Calculated properties

non-crystalline In-Zn oxide of metal composition In:Zn = 1:1, O atom (bonded to 2 In and 2 Zn; 2.99 Å from the defect) at an O vacancy (charge +2; the missing O was bonded to 3 In and 1 Zn; nearest metals Zn at 2.1 Å, In at 2.2 Å, In at 2.5 Å, In at 2.7 Å and Zn at 3.4 Å)
functional: HSE06 on r2SCAN geometries
remark: such values missed their lab check; a learned potential made the glass
C_Q (e²qQ/h) of ¹⁷O: 1.52 MHz

the reaction Al(CH3)3I* → Al(CH3)3* + I* on Mo(110)
functional: harmonic transition-state theory on r2SCAN+rVV10//rev-vdW-DF2
remark: the same calculation in rev-vdW-DF2 missed its lab check on barriers; further bonds break past the saddle
log10 k_b (s⁻¹ per site, unit coverages) at 300 °C: 2.4

otherwise H-capped (0001) surface of the 4H polytype of SiC, reaction CH3* + H* → CH2* + H2(g) (elimination from an adsorbed fragment; the group's H leaves with the other site's H, and its C atom bonds to that site) at two neighbouring top atoms (Si-CH3 and Si-H), in-plane supercell area of 0.98 nm²
functional: HSE06-D3(BJ)//r2SCAN+rVV10
remark: not checked against measurements
reaction barrier: 3.87 eV
reverse activation energy relative to the adsorbed products: 1.17 eV

non-crystalline In-Ga oxide of metal composition In:Ga = 2:1, O atom (bonded to 4 In; 2.86 Å from the defect) at interstitial H (charge -1; as a hydroxyl; nearest metals In at 2.5 Å, Ga at 2.5 Å, In at 2.6 Å, In at 2.6 Å and In at 2.9 Å)
functional: r2SCAN
remark: not checked against measurements; a learned potential made the glass; it may ionize in a larger cell; metals trap two of the electrons, and in HSE06 such forms are almost never as stable as charge +1; includes a lasting rearrangement of the glass; without the cell's charged background, about 0.2 eV higher per unit of positive charge; with the core hole its sign may differ
initial-state O 1s core-level binding energy shift relative to the O average in the defect-free film: 0.05 eV
initial-state chemical shift of the O 1s XPS binding energy from the same atom's defect-free value: 0.03 eV

polar orthorhombic (Pca21) HfO2 with Y on 3.12% of the cation sites, Gd on 3.12% of the cation sites and compensating vacancies on 1.56% of the O sites, stress-free, one quasi-random Hf30YGdO63 cell, single domain, axis 1 the long one and 3 along the polarization as counted from fluorite
functional: r2SCAN+rVV10
remark: not checked against measurements
piezoelectric strain constant d33: -2.3 pm/V
piezoelectric strain constant d31: -2.1 pm/V
piezoelectric strain constant d32: -2.1 pm/V
piezoelectric strain constant d15: -2.3 pm/V
piezoelectric strain constant d24: 6.4 pm/V
substrate-clamped piezoelectric response d33,f along c: -3.64 pm/V

Si-doped wurtzite Al₀.₇₅Sc₀.₂₅N with Si on 6.25% of cation sites and charge-compensating vacancies on 2.08% of cation sites, (0001) film, in-plane biaxial strain -3%, a single quasi-random Al₃₂Sc₁₂Si₃N₄₈ configuration
functional: PBEsol
remark: not checked against measurements
static relative permittivity ε_r normal to c at constant strain: 9.63
static dielectric constant along c at fixed strain: 12.00

AlN(10-10), with one NH2 on each top Al and one H on each top N, band of the wag of NH2 bonded to Al and Hf (mixed with the twist of NH2 bonded to Al and Hf; one mode per cell) at the reacting site after the step N-H* + HfCl4 → N-HfCl3* + HCl, 0.9 nm² cell
functional: HSE06-D3(BJ)
remark: not checked against measurements; the product may have lower forms
surface-normal component of the infrared intensity per cell: 38 km/mol

gas-phase reaction Ca(acnac)2 → Ca(acnac) + acnac, acnac: 4-methylamino-3-penten-2-onato
functional: a collision-limit estimate on ωB97M(2)//PBE0-D3(BJ)
remark: not checked against measurements
upper limit of log10 k∞ (k∞ in s⁻¹) at 200 °C: -30.7
upper limit of log10 k∞ (k∞ in s⁻¹) at 300 °C: -21.8
upper limit of log10 k∞ (k∞ in s⁻¹) at 400 °C: -15.5

acid-hydrolytic rupture of the Si–N linkage of Si(NHSiH₃)(NH₂)₂-NH₂ (a molecular model of silicon nitride) by H₃O⁺ in aqueous media, explicit solvation by 3 further H2O, 1 mol dm⁻³ etchant, associative mechanism as an alternative to the lowest route found
functional: r2SCAN-D4/SMD//B3LYP-D4
remark: this method missed its lab check; ωB97M-V's Si-N barriers are far below those from measured etch rates
ΔG‡ at 25 °C (maximum rise in G from the reactants or any prior minimum): 34.7 kJ mol⁻¹

a single Ru adatom on W(110) with Ga in a quarter of its top layer
functional: r2SCAN+rVV10
remark: not checked against measurements; the added element's arrangement is assumed
minimum activation energy for surface diffusion by hopping: 1.193 eV
E_exch, barrier for swapping with a top-layer atom: 0.946 eV

aqueous-phase hydrolysis of the Si-O linkage by H₃O⁺ in the Si(CH₃)(OH)₂-OSi(OH)₃ cluster representing a low-κ organosilicate dielectric, with 3 extra explicit water molecules and 1 M etchant, via a direct route with no adduct, other than the lowest route identified
functional: ωB97M-V/C-PCM//B3LYP-D4
remark: this method missed its lab check; probably too high, as the hydronium must stay beside the bond
ΔG‡ at 25 °C (maximum rise in G from the reactants or any prior minimum): 102.5 kJ mol⁻¹

amorphous In-Ga-Zn oxide (In:Ga:Zn = 10:1:1), O atom (bonded to 4 In at 2.19 to 2.36 Å), defect-free, quenched sample 3
functional: r2SCAN with semicore states
remark: such values missed their lab check; a learned potential made the glass
C_Q (e²qQ/h) of ¹⁷O: -1.48 MHz

S adsorbed on clean Ru(0001), coverage 15.9 nm⁻², surface area of 0.76 nm² per cell
functional: r2SCAN+rVV10
remark: a rebuilt layer, which a real surface needn't reach
Bader charge state (average net charge) of newly added S attached to 3 Ru: -0.41 e
⟨d(S–Ru)⟩ for added S bonded to 3 Ru: 2.285 Å

gas-phase reaction HfCp2Cl2 + C6H5OH → Hf(OC6H5)Cp2Cl + HCl, second reactant: a molecular model of a phenolic hydroxyl; surface modeled: an oxidised carbon mask, or a resist
functional: ωB97M-V//ωB97X-D3(BJ)
remark: not checked against measurements
enthalpy change from reactants to products at 298 K: 17.5 kJ mol⁻¹
reaction Gibbs energy Δ_rG at 100 °C and 1 bar: 31.5 kJ mol⁻¹
reaction Gibbs energy Δ_rG at 200 °C and 1 bar: 36.2 kJ mol⁻¹
reaction Gibbs energy Δ_rG at 300 °C and 1 bar: 41.0 kJ mol⁻¹
reaction Gibbs energy Δ_rG at 400 °C and 1 bar: 45.8 kJ mol⁻¹

dissociation of gaseous As(CF₃) into As and CF₃
functional: ωB97M-V//ωB97X-D3(BJ)
remark: not checked against measurements
0 K bond dissociation energy: 2.41 eV

non-crystalline In-Zn oxide of metal composition In:Zn = 1:3, Zn atom (bonded to 4 O; 3.67 Å from the defect) at an O vacancy holding one H (charge +1; as H on metal; the missing O was bonded to 1 In and 3 Zn; nearest metals Zn at 1.7 Å, In at 2.1 Å, Zn at 2.2 Å, Zn at 2.5 Å and Zn at 3.1 Å)
functional: r2SCAN
remark: not checked against measurements; a learned potential made the glass; without the cell's charged background, about 0.2 eV higher per unit of positive charge; with the core hole its sign may differ
initial-state Zn 1s core-level binding energy shift relative to the Zn average in the defect-free film: -0.08 eV
initial-state chemical shift of the Zn 1s XPS binding energy from the same atom's defect-free value: -0.09 eV